DFT results

Formula; Space group; System; Functional; Remark; Total spin moment ms of the cell [Bohr magnetons]; Maximum site-projected spin moment [Bohr magnetons]
BeZnTe2; P-4m2; neutral vacancy on the Be sublattice, periodic cell with 32 atoms; r²SCAN+D3(BJ); doubtful: the moment doesn't fit the electron count, so bands are partly filled on this k-mesh; 0.889; 0.072
monoclinic ZrO2; -; In on the Zr site, sublattice concentration 1/16; LDA; doubtful; 0.002; 0.000
WO3; P-421m; Ge substituting for W, 1 in 8; PBEsol; doubtful: the moment doesn't fit the electron count, so bands are partly filled on this k-mesh; 0.889; 0.087
B-Nb2O5; C2/c; La substituting for Nb, 1 in 8; PBEsol; -; 2; 0.945
InSb2O4Br; P4/mmm; Se on the Br site, sublattice concentration 1/4; r²SCAN+D3(BJ)-ATM; doubtful; 0.337; 0.192
CaSeO3; P21/c; P on the O site (site 2 of 3), sublattice concentration 1/24; r2SCAN; -; 1; 0.402
rhombohedral BiFeO3; R3c; Mn on the Fe site, sublattice concentration 1/6; r2SCAN; -; 1; 3.971
Cu2HgSiS4; Pmn21; Co on the Hg site, sublattice concentration 1/4; r2SCAN; -; 3; 2.360
melilite-type Ba2FeGe2O7; -; Ga on the Ge site, sublattice concentration 1/8; PBEsol; -; 17; 3.413
MgSiO3 post-perovskite; Cmcm; Ta substituting for Mg, 1 in 12; r²SCAN+rVV10; -; 1; 0.429
Zn3S2Se; P21; B substituting for Zn (site 2 of 3), 1 in 12; r2SCAN; doubtful; 0.222; 0.049
stannite Ag2CdSnSe4; -; P on the Se site, sublattice concentration 1/20; LDA; doubtful: the moment doesn't fit the electron count, so bands are partly filled on this k-mesh; 0.791; 0.256
ScIn2CrS6; R3; neutral Sc-on-In antisite (site 1 of 2), 40-atom cell; r²SCAN+rVV10; -; 12; 2.847
Ti3SiO8; Pm; vanadium on the Ti site (site 3 of 3), sublattice concentration 1/6; WC; -; 1; 0.882
Al4P2AsSb; Amm2; neutral P vacancy, 48-atom cell; r2SCAN; doubtful: the moment doesn't fit the electron count, so bands are partly filled on this k-mesh; 0.751; 0.096
Hf3Zr2SSe9; P3m1; Sb on the Se site (site 1 of 9), sublattice concentration 1/36; rVV10; doubtful: the moment doesn't fit the electron count, so bands are partly filled on this k-mesh; 0.555; 0.162